First-principles data

| Formula | Space group | Case | Functional | Remark | Result |
|---|---|---|---|---|---|
| W2Mo3S5Se5 | Cm | V(Se)^{×} (site 5 of 5), 30-atom simulation cell, with respect to the elemental phases | rMS-RPBEl | doubtful: it includes the strain energy of another functional's geometry | ΔEf 2.33 eV |
| sodium trithiophosphate | Cmc21 | O(i)^{×}, 32-atom simulation cell, with respect to the elemental phases | DFT-PBEsol | - | ΔEf -1.11 eV |
| LuPdAl | P-62m | (10-10) surface, 6.2 Å film | DFT-HSE06 | - | calculated band gap Eg 0.00 eV |
| Hf-Cu-Zn compound Hf3CuZn8 | Cm | V(Zn)^{×} (site 2 of 4), 36-atom simulation cell, with respect to the elemental phases | DFT-HSE06 | doubtful: it includes the strain energy of another functional's geometry | ΔEf 1.72 eV |
| PdAgS4 | P2/c | (010) surface, 11.6 Å film | DFT-r2SCAN | - | average nearest-neighbor distance ⟨dNN⟩ 2.170 angstrom; film thickness measured between the outermost atomic centers 10.80 angstrom; shortest interatomic distance 2.047 angstrom |
| Zr3Ta2C5 (zirconium tantalum carbide) | C2/m | - | DFT-PBEsol | - | density of states N(E) averaged over approximately EF ± 0.2 eV 0.245 states/eV per atom; shear modulus (VRH average) 202.4 GPa; modulus of elasticity (Hill average) 488.9 GPa; Poisson's ratio (Voigt–Reuss–Hill average) 0.208; longitudinal wave speed cL in a polycrystal 7.523 km/s; aggregate shear-wave velocity VS 4.570 km/s |
| La2Sc2Bi2P (lanthanum scandium bismuth phosphide) | I4/mmm | P(Bi)^{×}, 35-atom simulation cell, with respect to the elemental phases | DFT (LDA) | doubtful: it includes the strain energy of another functional's geometry | ΔEf 0.46 eV |
| TiAu2Al | - | (110) film, about 9 Å thick, with Ga for the outermost Al | DFT-r2SCAN | - | work function φ 4.39 eV |
| Hf2Sn2S3Se5 | P3m1 | V(Hf)^{×} (next to 6 Se), 36-atom host supercell | revTPSS | doubtful: the moment doesn't fit the electron count, so bands are partly filled on this k-mesh | net spin magnetic moment per cell 1.892 μ_B; largest atomic spin magnetic moment 0.198 μ_B |
| KAg2FeV2O8 | P-3 | neutral vanadium on the Ag site, 42-atom simulation cell, with respect to the elemental phases | DFT-HSE06 | not the ground state; doubtful: it includes the strain energy of another functional's geometry | ΔEf -3.05 eV |
| HfSnTe2 (hafnium tin telluride) | P4mm | - | BEEF-vdW | - | V/N 27.7 Å³ per atom |
| Ge3Si5 | P-4m2 | - | DD-RSH-CAM | - | calculated widest band gap in the vicinity of the Fermi level 0.940 eV; calculated energy of the lowest unoccupied state relative to the highest occupied state 0.940 eV |
| La2Cu2P3 (lanthanum copper phosphide) | P-1 | V(La)^{×} (10-fold site), 28-atom simulation cell, with respect to the elemental phases | DFT-r2SCAN | - | ΔEf 5.29 eV |
| Ca2HfTaN4 | P2/m | neutral N interstitial, 32-atom cell | DFT-r2SCAN | - | maximum atomic displacement in the host lattice 0.468 angstrom |
| V-W compound VW3 | Fm-3m | W(V)^{×}, 32-atom host supercell | DFT-r2SCAN | - | density of states N(E) averaged over approximately EF ± 0.4 eV 0.409 states/eV per atom |
| Ti-Mo compound Ti5Mo | P-1 | - | DFT-r2SCAN | - | V/N 16.8 Å³ per atom |
| Ti4MnSe8 | R-3m | Sb substituting for Se (3-fold site), 1 in 16 | DFT (LDA) | - | density of states N(E) averaged over approximately EF ± 0.4 eV 0.554 states/eV per atom; spin polarisation in the vicinity of the Fermi level -0.70 %; net spin magnetic moment per cell 8.894 μ_B; largest atomic spin magnetic moment 4.305 μ_B |
| TiSnPtS6 | R3 | sheet, 1 layer | HSE06+D3 | doubtful | cleaving energy 0.25 J m-2 |
| Cr3Fe2Ir4 | Immm | - | DFT-r2SCAN | not the ground state; doubtful: two programs disagree under PBEsol | net magnetization 0.81 μB per atom |
| Co-Ag-Al compound Co2AgAl3 | P4/mmm | - | DFT-r2SCAN | - | density of states N(E) averaged over approximately EF ± 0.4 eV 0.444 states/eV per atom |
| Pu-Pd-In compound Pu2Pd2In | P4/mbm | (100) slab, 11.1 Å thick film | DFT-PBEsol | not the ground state | work function φ 3.13 eV |
| Ta-Ir-Ga compound TaIr2Ga | I4/mmm | - | DFT-HSE06 | - | calculated band gap Eg 0.00 eV |
| LaNi2GeN | C2/c | V(N)^{×}, 30-atom simulation cell, with respect to the elemental phases | DFT-PBEsol | - | ΔEf 1.48 eV |
| ScGe | Pnma | Pb substituting for Ge, 25% Pb | OFR2 | - | density of states N(E) averaged over approximately EF ± 0.4 eV 0.530 states/eV per atom |
| Na2Li2MgZnTe4 | Cm | - | DFT-PBEsol | - | hole eff. mass (directional harmonic avg.) 0.488 m0; shear modulus (VRH average) 13.72 GPa; modulus of elasticity (Hill average) 34.98 GPa; largest normal-mode wavenumber at the simulation cell's Brillouin-zone center 359.9 cm-1; alloy formation enthalpy from the P3m1 parent compounds NaLiZnTe2 and NaLiMgTe2 2.152 meV/atom; Poisson's ratio (Voigt–Reuss–Hill average) 0.275 |
| Fe-Pd-Cu compound FePd2Cu | P4/mmm | - | DFT-PBEsol | - | stiffness matrix element C12 107.5 GPa; stiffness matrix element C13 168.2 GPa; stiffness matrix element C33 231.4 GPa; stiffness matrix element C44 107.8 GPa; largest atomic spin magnetic moment 2.996 μ_B; Poisson's ratio (Voigt–Reuss–Hill average) 0.336 |
| NbV2C2 (niobium vanadium carbide) | R-3m | (11-20) slab, 6.0 Å thick film | HSE03 | - | density of states N(E) averaged over approximately EF ± 0.2 eV 0.638 states/eV per atom |
| Ta-W-Co-Ru compound Ta10W8CoRu | I4/mmm | - | vdW-DF2 | doubtful: it includes the strain energy of another functional's geometry | alloy formation enthalpy from the P4/mmm parent compounds Ta5W4Ru and Ta5W4Co 5.229 meV/atom |
| Cu2CdSiS2Te2(110) | Fmm2 | 11.5 Å thick film | DFT-r2SCAN | - | VBM depth below vacuum 5.41 eV |
| Ba-Au-Al compound Ba6Au2Al | Fmmm | (100) slab, 11.4 Å thick film | DFT (LDA) | - | work function φ 1.45 eV |
| HgZn4Se2Te3 | Cm | H(i)^{×}, 30-atom simulation cell, with respect to the elemental phases | DFT-HSE06 | doubtful: it includes the strain energy of another functional's geometry | ΔEf 1.82 eV |
| Ti-Cu-Al compound TiCuAl5 | R3m | - | r2SCAN-L | - | density of states N(E) averaged over approximately EF ± 0.4 eV 0.579 states/eV per atom |